Calculated properties

compound  system  method  isotropic ¹³C hyperfine coupling a [MHz]  axial ¹³C hyperfine coupling b (A∥ = a + 2b) [MHz]  net spin on the atom (in its Voronoi cell) [electrons]
4H-SiC  pair made of an oxygen dopant on a carbon site and a titanium dopant on a silicon site, 4H polytype, charge +1, spin 1/2, on the hexagonal site of C and the quasi-cubic site of Si, about Cs symmetry, nucleus: C with 3 Si at 1.85 to 1.86 Å and 1 Ti at 2.14 Å, 2.14 Å from the atom with the most spin  PBEsol on HSE06 geometries  -13.4  -0.85  0.017